DFT results

Co_i diffusion in 4H-carborundum (path: the lowest for long-range travel within one plane, charge 0) was studied in HSE06 hybrid DFT (remark: not checked against measurements), where its migration barrier equals 1.82 eV and its volume of migration, defined as +∂Em/∂p equals 5.1 Å^3.
Within PW6B95-D3(BJ)//ωB97X-D3(BJ), the protolytic cleavage of a ligand from TiF4 by (CH3)3CNH2 yielding Ti((CH3)3CNH)F3 and HF in the gas phase (remark: the same calculation in ωB97M-V missed its lab check on activation energies; the saddle lies below the separated products) is found to have a ΔH‡ (298 K, singlet path, vs. separated reactants) of 60.1 kJ/mol.
CH2C(OH)CHCO/Rh(111) was studied in rev-vdW-DF2 (remark: this method missed its lab check), where its binding energy to the surface (negative if bound) equals -3.07 eV and its formation energy relative to CH4(g), H2O(g) and H2(g) equals 3.96 eV.
The etch step (*O)SiF3 + H2O(g) → *OH + SiF3(OH)(g) (H2O breaking the last Si-O back bond) on α-cristobalite SiO2 cut along the (101) plane and hydroxylated to 4.9 Q³ Si–OH groups per nm² (1.63 nm² supercell) was studied in r2SCAN+rVV10 (remark: not checked against measurements), where its adsorption energy E_ads before reaction (negative = exothermic) equals -0.60 eV, its E(separated products) − E(separated reactants) equals 0.36 eV, its energy of reaction from infinitely separated reactants to surface-bound products prior to desorption equals -0.35 eV and its desorption energy of the gas-phase product equals 0.71 eV.
Within ωB97M-V/SMD//B3LYP-D4 with 12 explicit outer waters, the aqueous equilibrium [PtCl4(H2O)2] + Cl⁻ ⇌ [PtCl5(H2O)]⁻ + H2O (remark: this method missed its lab check; the method's mean absolute error on like measurements is 1.8 log units) is found to have a decadic logarithm of the complexation constant at 25 °C of 1.8 and a standard reaction free energy ΔG° at 25 °C of -10.1 kJ/mol.
thermal ALD of Mo on Mo(110) from Mo(C6H6)(CO)3, then O3, then H2 (doses: 10 Pa for 2 s then 100 Pa for 10 s then 100 Pa for 10 s, with 5 s purges) was studied in a mean-field microkinetic model on optB88-vdW//rev-vdW-DF2 (worse than guessing on published processes) (remark: this model missed its lab check; the model has no sink for the precursor's carbon, so any that stays limits growth; saturation is unsure, as dense layers rebuild the surface; no growth of Mo, with solid MoO2 favoured; that may be false, as this functional puts deposition too far uphill; the lack of growth may be false, as a ligand can't leave in the model), where its net areal density of Mo atoms added per cycle at 100 °C equals 0.00 atoms/nm² and its net areal density of Mo atoms added per cycle at 200 °C equals 0.00 atoms/nm².
Within ωB97M-V//ωB97X-D3(BJ), gaseous ZnCl(iPr-amd) (name: chloro(N,N'-diisopropylacetamidinato)zinc) is found to have a cation relaxation energy (E_relaxed − E_neutral geometry) of -0.19 eV.
Within ωB97M-V//ωB97X-D3(BJ), removal of a neutral NH2 fragment from RuCl(NH2)⁺ in vacuum to leave RuCl⁺ (remark: not checked against measurements) is found to have a dissociation energy at 0 K of 2.69 eV.
Within optB88-vdW//rev-vdW-DF2, the reaction Ru(tmm)(CO)3* → Ru(tmm)(CO)2* + CO* on Ru(0001) precovered with 1.9 tmm per nm² (1.59 nm² cell, tmm: trimethylenemethane) (remark: the same calculation in rev-vdW-DF2 missed its lab check on clean surfaces' barriers) is found to have an activation barrier relative to the adsorbed reactant of 0.09 eV and an apparent activation energy relative to the gas-phase reactant of -2.94 eV.
Within HISS, a near-interface O vacancy with incorporated NH in model 2 of the a-SiO2/a-InGaZnO4 stack (1.7 Å from interface 1 on the amorphous SiO2 side) (remark: one site in one model; the same calculation in HSE06 missed its lab check) is found to have a thermodynamic transition level ε(+2/0) relative to the valence band maximum of amorphous InGaZnO4 of 1.10 eV.
The reaction Hf* + 4 F* + 2 CO(g) → Hf vacancy + HfF4(CO)2(g) at a top Hf atom (originally bonded to already come out onto the surface, 6.3 Å from its site, and has 6 F) on m-HfO2(-111) fluorinated to 18.3 F per nm² (on a reconstructed surface, cell area 1.31 nm²) was studied in rev-vdW-DF2//r2SCAN+rVV10 (remark: not checked against measurements; the surface has many rebuilt forms, and lower ones may exist; the surface is metastable, as it has a lower form), where its net reaction energy per atom removed equals 1.75 eV.
Interstitial C in anatase TiO2 (I41/amd) (in the lowest form on its migration path) was studied in HSE06 hybrid DFT (remark: not checked against measurements), where its lowest eigenvalue of the elastic dipole tensor in charge state +4, with the Fermi level at the VBM (positive for lattice expansion) equals 17.2 eV, its middle of the three eigenvalues of the elastic dipole P, charge state q = +4, Fermi level pinned at the VBM, P > 0 for expansion equals 18.9 eV and its largest principal value of the elastic dipole tensor in charge state +4 with the Fermi level at the VBM (positive for lattice expansion) equals 20.6 eV.
A C atom (in CH3; bonded to 3 H, and to Si of the surface; one of 2 alike) of reacted InMe3 (split into CH3In (on Si) and 2 × CH3 (on Si)) on Si(100)-(2×1):H with H–Si–Si–H dimers (0.85 nm⁻² coverage) was studied in r2SCAN ΔSCF on r2SCAN+rVV10 geometries (remark: its lab check passed, but had no case like this; other products may be lower), where its EB(C 1s) (adsorbate-free surface E_vac = 0, calibrated to one experimental line) equals 288.92 eV.
the elementary reaction Ta(NH2)F3* + H* → Ta(NH2)F2* + HF* on ε-TaN(10-11) with N termination was studied in harmonic transition-state theory on rev-vdW-DF2 (remark: this method missed its lab check on barriers; freeing the products takes more than this barrier; a reactant or product has no intact minimum), where its log10 of the forward rate constant in s⁻¹ at 200 °C, per site at unit coverages equals -15.8, its log10 of the forward rate constant in s⁻¹ at 300 °C, per site at unit coverages equals -10.7 and its log10 of the forward rate constant in s⁻¹ at 400 °C, per site at unit coverages equals -7.1.
Within DD-r2SCAN, tin at the germanium position in zinc blende SiGe (F-43m) (ordered alloy, lowest-energy configuration for each charge state) (remark: the same atoms are lower as another defect; not checked against measurements) is found to have a relaxation volume in charge state 0 of 10.7 Å^3, a formation energy sensitivity to equibiaxial tensile strain in the (001) plane for the defect with charge 0, ∂E_form/∂ε of -75 meV/% and a formation energy change per unit tensile strain under [110] uniaxial stress, defect charge 0 of -36 meV/%.
gaseous XeF3 (name: xenon trifluoride) was studied in B2GP-PLYP-D3(BJ)//ωB97X-D3(BJ) (remark: not checked against measurements), where its VIE equals 12.23 eV, its IE_ad equals 10.76 eV, its vertical electron affinity (VEA) equals 3.86 eV, its adiabatic electron affinity EA_ad equals 4.36 eV and its negative-ion vertical detachment energy equals 4.58 eV.
the gas-phase reaction La(vinyl)3 → La(vinyl)2 + vinyl was studied in ωB97M-V//PBE0-D3(BJ) (remark: not checked against measurements), where its BDE at 298 K equals 339.6 kJ/mol, its free energy change ΔG for the reaction at 298 K, 1 bar equals 291 kJ/mol, its free energy change ΔG for the reaction at 500 K, 1 bar equals 256 kJ/mol and its free energy change ΔG for the reaction at 700 K, 1 bar equals 222 kJ/mol.
Within optB86b-vdW on r2SCAN geometries, Ni migration by the vacancy mechanism in Zr (P63/mmc) (on Zr's site, paired with a vacancy of Zr) (remark: the same calculation in r2SCAN missed its lab check on differences between solutes) is found to have an intrinsic diffusion activation energy (equilibrium vacancies) of 2.75 eV and an activation energy of diffusion at a fixed vacancy concentration of 0.58 eV.
Within r2SCAN meta-GGA, an O atom (bonded to 1 In and 3 Zn; 3.30 Å from the defect) at interstitial H (charge +1; as a hydroxyl; nearest metals Zn at 2.3 Å, In at 2.5 Å, Zn at 2.8 Å, In at 2.9 Å and Zn at 3.1 Å) in amorphous InGaZnO4 (cooled at 270 K/ps) (remark: such values missed their lab check; a learned potential made the glass) is found to have a nuclear quadrupole coupling constant C_Q of ¹⁷O of -2.64 MHz and an asymmetry ηQ of the quadrupole coupling tensor of 0.63.
CH2NH2* dissociation to CHNH2* + H* on the RhAl(110) surface exposing both Al and Rh was studied in optB88-vdW//rev-vdW-DF2 (remark: the same calculation in rev-vdW-DF2 missed its lab check), where its activation barrier relative to the adsorbed reactant equals 0.72 eV.
Within LAK, NiBi3 (Pnma) (r2SCAN-relaxed structure, b < a < c) (remark: without dispersion, so weakly bound layers or chains may lie too far apart) is found to have a resistivity–mean free path product for transport along a, constant-λ approximation of 41.6 ×10⁻¹⁶ Ω m², a b-axis ρ₀λ figure of merit in the constant-mean-free-path approximation of 13.6 ×10⁻¹⁶ Ω m², a ρ₀λ product along c (constant mean free path approximation) of 34.1 ×10⁻¹⁶ Ω m² and a ρλ product (constant mean free path, from the direction-averaged conductivity) of 23.7 ×10⁻¹⁶ Ω m².
Within rev-vdW-DF2, the reaction Ru(tmm)(CO)2* → Ru(tmm)(CO)* + CO* on Al-terminated RuAl(100) (tmm: trimethylenemethane) (remark: this method missed its lab check; a bond is so stretched that an adsorbate may be little more than its pieces; the barrier may be far too high, as the path may not begin at the reactant's lowest pose) is found to have an activation barrier relative to the adsorbed reactant of 1.44 eV.
The reaction Si-F + HCl → Si-Cl + HF of one molecule with one Si-F bond in F-doped silicon oxide (SiOF) with 7 at.% F (amorphous Si36F8O68 model) (at one Si–F bond of length 1.58 Å chosen for an energetically low product, with nearest neighbours 1 F and 3 O for the attacked atom and 1 Si for the leaving atom) was studied in r2SCAN on r2SCAN+rVV10 geometries (remark: not checked against measurements; the glass is a bond-switching model), where its initial-state energy (molecule next to the bond) referenced to the free gas and the bare glass equals -0.19 eV.
substitutional I on one Al site 2.9 Å below the Al-terminated NiAl(100) surface was studied in RPBE on rescaled rev-vdW-DF2 geometries (remark: the same calculation in rev-vdW-DF2 missed its lab check on pure metals; the clean slab may be magnetic), where its incorporation energy of I in place of Al (I supplied by gaseous HI minus ½ H2, displaced atom going to crystalline Al) equals 4.78 eV.